Compound	System	Theory	Remark	Result
carbon-doped Hf₀.₅Zr₀.₅O₂ in the polar Pca2_1 phase, C on 6.25% of cation sites	stress-free, one quasi-random Hf15Zr15C2O64 cell, single domain, axis 1 the long one and 3 along the polarization as counted from fluorite	hybrid DFT (HSE06)	not checked against measurements	piezoelectric charge coefficient (d33) -0.1 pm/V; piezoelectric charge coefficient (d31) -4.3 pm/V; piezoelectric charge coefficient (d32) -1.9 pm/V; piezoelectric charge coefficient (d15) -4.1 pm/V; piezoelectric charge coefficient (d24) 5.1 pm/V; film piezoelectric modulus d33,f under substrate clamping, along c -1.81 pm/V
Si(110) surface with each topmost Si atom capped by one hydrogen atom	(tert-butyl)phosphine adsorbed, 1.25 nm² cell	optB88-vdW//r²SCAN+rVV10	not checked against measurements	molecular adsorption energy (negative if bound) -0.42 eV